First-principles data

Within r2SCAN+rVV10 with HSE06 band edges, the ScTaO<sub>4</sub>(110)/GdAlO<sub>3</sub>(100) interface (remark: 4f levels left out) is found to have a valence offset (film less substrate) of 0.614 eV and a conduction offset (film less substrate) of -0.430 eV.
Fm-3m LiI(100) on Fm-3m RbH(100) was studied in r2SCAN+rVV10 with HSE06 band edges, where its valence offset (film less substrate) equals -1.11 eV and its conduction offset (film less substrate) equals -0.0500 eV.
the Si(100)/La<sub>2</sub>Si<sub>2</sub>O<sub>7</sub>(011) interface, lattice match 2 was studied in r2SCAN+rVV10 with HSE06 band edges, where its valence offset (film less substrate) equals 2.72 eV and its conduction offset (film less substrate) equals -3.11 eV.
Within r2SCAN+rVV10 with HSE06 band edges, Fm-3m BaTe(100) on R-3m RbDyO2(0001) (remark: 4f levels left out) is found to have a valence offset (film less substrate) of -1.32 eV and a conduction offset (film less substrate) of -4.31 eV.
I4/mmm Ba2ZrO4(001) on Fm-3m LiCl(100) was studied in r2SCAN+rVV10 with HSE06 band edges, where its valence offset (film less substrate) equals 2.34 eV and its conduction offset (film less substrate) equals -0.948 eV.
Within r2SCAN+rVV10 with HSE06 band edges, the BeO(10-10)/PbS(100) interface is found to have a valence offset (film less substrate) of -3.65 eV and a conduction offset (film less substrate) of 5.50 eV.
the MgTe(10-10)/PbSe(111) interface was studied in r2SCAN+rVV10 with HSE06 band edges, where its valence offset (film less substrate) equals -1.06 eV and its conduction offset (film less substrate) equals 1.74 eV.
the SnO<sub>2</sub>(100)/HfS<sub>2</sub>(0001) interface was studied in r2SCAN+rVV10 with HSE06 band edges, where its valence offset (film less substrate) equals -2.05 eV and its conduction offset (film less substrate) equals -1.04 eV.
Within r2SCAN+rVV10 with HSE06 band edges, Fm-3m BaF2(111) on I41/a CaWO4(001) is found to have a valence offset (film less substrate) of -1.45 eV and a conduction offset (film less substrate) of 1.80 eV.
Within r2SCAN+rVV10 with HSE06 band edges, the ZnO(11-20)/CdP<sub>2</sub>(100) interface is found to have a valence offset (film less substrate) of -1.77 eV and a conduction offset (film less substrate) of -1.36 eV.
Within r2SCAN+rVV10 with HSE06 band edges, Pna21 ZnSiN2(100) on P63mc GaN(10-10) is found to have a valence offset (film less substrate) of -0.513 eV and a conduction offset (film less substrate) of 1.17 eV.
Within r2SCAN+rVV10 with HSE06 band edges, the CaMg<sub>2</sub>N<sub>2</sub>(0001)/MgAl<sub>2</sub>C<sub>2</sub>(0001) interface is found to have a valence offset (film less substrate) of -1.02 eV and a conduction offset (film less substrate) of -0.245 eV.
Within r2SCAN+rVV10 with HSE06 band edges, the CaS(100)/Rb<sub>2</sub>HgO<sub>2</sub>(001) interface, lattice match 2 is found to have a valence offset (film less substrate) of -0.300 eV and a conduction offset (film less substrate) of -0.297 eV.
Within r2SCAN+rVV10 with HSE06 band edges, the TiO<sub>2</sub>(100) (P4<sub>2</sub>/mnm)/monoclinic ZrO<sub>2</sub>(110) interface is found to have a valence offset (film less substrate) of -0.188 eV and a conduction offset (film less substrate) of -2.01 eV.
a RbLaS2(0001)/BaO2(001) heterostructure, lattice match 3 was studied in r2SCAN+rVV10 with HSE06 band edges, where its valence offset (film less substrate) equals 2.67 eV and its conduction offset (film less substrate) equals 2.24 eV.
Within r2SCAN+rVV10 with HSE06 band edges, P4/nmm LaOCl(001) on P4/nmm PrOI(001) (remark: 4f levels left out) is found to have a valence offset (film less substrate) of -0.815 eV and a conduction offset (film less substrate) of 0.467 eV.
the BiOCl(001)/MgGeP<sub>2</sub>(100) interface was studied in r2SCAN+rVV10 with HSE06 band edges, where its valence offset (film less substrate) equals -2.51 eV and its conduction offset (film less substrate) equals -1.24 eV.
Within r2SCAN+rVV10 with HSE06 band edges, the SrF<sub>2</sub>(110)/CsF(110) interface, lattice match 3 is found to have a valence offset (film less substrate) of -1.68 eV and a conduction offset (film less substrate) of 0.0492 eV.
Fm-3m CaSe(100) on Fm-3m PbSe(100) was studied in r2SCAN+rVV10 with HSE06 band edges, where its valence offset (film less substrate) equals -1.11 eV and its conduction offset (film less substrate) equals 1.42 eV.
Pnma Mg2SiO4(100) on Pmn21 Cu2ZnSiS4(010), fit 2 was studied in r2SCAN+rVV10 with HSE06 band edges, where its valence offset (film less substrate) equals -1.32 eV and its conduction offset (film less substrate) equals 2.76 eV.
Fm-3m NaCl(100) on Fm-3m MgO(100) was studied in r2SCAN+rVV10 with HSE06 band edges, where its valence offset (film less substrate) equals -0.982 eV and its conduction offset (film less substrate) equals -0.989 eV.
Within r2SCAN+rVV10 with HSE06 band edges, the SrF<sub>2</sub>(110)/SrY<sub>2</sub>O<sub>4</sub>(001) interface, lattice match 2 is found to have a valence offset (film less substrate) of -3.62 eV and a conduction offset (film less substrate) of 0.148 eV.
the Te<sub>3</sub>SeO<sub>8</sub>(001)/SnSe(100) (Pnma) interface was studied in r2SCAN+rVV10 with HSE06 band edges, where its valence offset (film less substrate) equals -2.10 eV and its conduction offset (film less substrate) equals 0.830 eV.
Within r2SCAN+rVV10 with HSE06 band edges, a K2PtCl6(111)/Tl2PtCl6(111) heterostructure is found to have a valence offset (film less substrate) of -0.333 eV and a conduction offset (film less substrate) of 0.0312 eV.